According to HSE06 (relaxed in HSE06), an O2 molecule at an interstitial site in amorphous InGaZnO with an In:Ga:Zn ratio of 5:1:6 (at a site beside a void where it rests at charge 0 as a triplet O2 molecule, with O bonded to Zn at 2.33 Å, and O bonded to In at 2.56 Å, Fermi level at the conduction band minimum, against O2 gas) (remark: a learned potential made the glass; not checked against measurements, and a related check on crystals missed; without dispersion; one site in one model; includes a lasting rearrangement of the glass) has a formation energy (charge -1) of 0.75 eV.
According to r2SCAN ΔSCF on r2SCAN+rVV10 geometries, an N atom (in C4H11HfN2; bonded to 2 C and Hf, and to Hf of the surface; N-C 1.46 to 1.48 Å, N-Hf 2.15 Å, N-surface Hf 2.27 Å) of the adsorbed product of the step O-Hf(NMe2)3* → O-Hf(NMe2)(NMeCH2)* + HNMe2 (earlier: Hf(NMe2)4 binds at O-H and loses NMe2 as HNMe2) on hydroxylated monoclinic HfO2 (-111) facet with 2.3 terminal OH and 2.3 μ-OH groups per nm² (adsorbate coverage of 0.76 per nm²) (remark: not checked against measurements; the product may have lower forms) has a core-level N 1s binding-energy shift (relative to N bonded to 2 C and Hf in gaseous Hf(NMe2)4) of -0.13 eV, an initial-state part of the N 1s shift (relative to N bonded to 2 C and Hf in gaseous Hf(NMe2)4) of 1.05 eV and a final-state (screening) part of the N 1s shift (relative to N bonded to 2 C and Hf in gaseous Hf(NMe2)4) of -1.18 eV.
At the RPBE//r2SCAN+rVV10 level, the reaction GeCl2(g) + H* → GeHCl2* (insertion in a surface bond) at a surface Ge atom next to Ge on Si(001)-(2×1):H (cell area 2.36 nm²) (remark: not checked against measurements) shows an activation barrier (from the adsorbed state) of 1.00 eV, a transition-state energy (relative to the separated reactants) of 1.28 eV, a reverse barrier of 1.60 eV and an overall barrier (largest rise from any state to a later one) of 1.28 eV.
According to r2SCAN-D4//ωB97X-D3(BJ), the electron-impact fragmentation of RuH2(PF3)4 gas into the cation RuH(PF3)4⁺ and the atomic anion H⁻ (remark: not checked against measurements) has a thermochemical threshold energy at 0 K of 9.73 eV.
According to LAK + Boltzmann transport with a constant mean free path, Zr5Sb3As (P63/mcm) (at the r2SCAN equilibrium geometry) (remark: the same calculation in r2SCAN missed its lab check; a component's sign depends on the scattering that is assumed) has an ordinary weak-field Hall coefficient at 295 K (negative if electron-like) (field along a) of -5.06 ×10⁻¹⁰ m³/C, an ordinary weak-field Hall coefficient at 295 K (negative if electron-like) (field along c) of 1.79 ×10⁻¹⁰ m³/C and an ordinary weak-field Hall coefficient at 295 K (negative if electron-like) (averaged over directions) of -2.77 ×10⁻¹⁰ m³/C.
According to r2SCAN ΔSCF on r2SCAN+rVV10 geometries, a C atom (bonded to 2 C and N, and to Mo of the surface) of intact adsorbed aniline on clean Mo(110) surface (adsorbate coverage of 0.89 per nm²) (remark: its lab check passed, but had no case like this) has a core-level C 1s binding energy (from the Fermi level, calibrated to one measured line) of 285.83 eV.
According to r2SCAN+rVV10, a free-standing (011) film of 12 cation layers cut from polar orthorhombic (Pca21) ZrO2 (polar axis c, 1×2 cell, with 1 × (O²⁻ added on the positive face and O²⁻ taken off on the negative face) per 76 Å² cell) (remark: the same calculation in HSE06 missed its lab check; the k-mesh can miss a band edge) has an ionisation energy (from the bulk band edge, polarization's positive face) of 6.26 eV and an ionisation energy (from the bulk band edge, polarization's negative face) of 6.35 eV.
At the DFT (LDA) level, the Ruddlesden-Popper phase Ba3Sn2O7 (stress-free, space group I4/mmm, the ideal Ruddlesden-Popper cell's axes a ≤ b, single domain at 0 K and fixed strain) shows a static permittivity along a of 20.4, a static permittivity along b of 20.4 and a static permittivity along c of 14.9.
At the DFT (r2SCAN) level, an O atom (bonded to 2 In and 1 Ga; to 2 In and 2 Ga without the defect; 2.37 Å from the defect) at interstitial H (charge -1; as a hydroxyl; nearest metals Ga at 2.4 Å, Zn at 2.7 Å, In at 2.7 Å, Ga at 2.9 Å and Ga at 3.0 Å) in a-InGaZnO4 (remark: not checked against measurements; a learned potential made the glass; metals trap two of the electrons, and in HSE06 such forms are almost never as stable as charge +1; includes a lasting rearrangement of the glass; without the cell's charged background, about 0.2 eV higher per unit of positive charge; with the core hole its sign may differ) shows an initial-state O 1s binding-energy shift (relative to its element's mean in the defect-free film) of -0.16 eV and an initial-state O 1s binding-energy shift (relative to the same atom without the defect) of -0.78 eV.
At the PBE0-D3(BJ) level, the gas-phase reaction ZnH(NEt2) → ZnH + NEt2 shows a Zn-N distance to the leaving ligand in the reactant of 1.813 Å, a total Wiberg-Mayer bond order to the leaving ligand of 0.45, a relaxed force constant of the bond that breaks of 335 N/m, a Bader charge on the leaving ligand in the reactant of -0.54 e and an electronic dissociation energy to unrelaxed fragments of 301 kJ/mol.
At the transition-state theory on optB88-vdW//r2SCAN+rVV10 level, the reaction BuNH2 → C4H10N* + H* (by N-H scission; BuNH2 = butylamine) on amorphous Al2O3 surface with an OH density of 7.2 nm⁻² (at a gas pressure of 10 Pa, in a 1.11 nm² simulation cell) (remark: r2SCAN+rVV10 missed its lab check on sticking probabilities; one patch of a glass that a learned potential made; the slab has a lower form; with estimated vibrations) shows a log10 of the rate constant of the reaction from the adsorbed state in s⁻¹ (250 °C) of 0.9.
According to B2GP-PLYP-D3(BJ)//ωB97X-D3(BJ), F-atom loss on electron ionization of gaseous RuF(CO)3 (products: Ru(CO)3⁺ + F + 2 e⁻) (remark: not checked against measurements) has a thermochemical threshold energy at 0 K of 11.73 eV.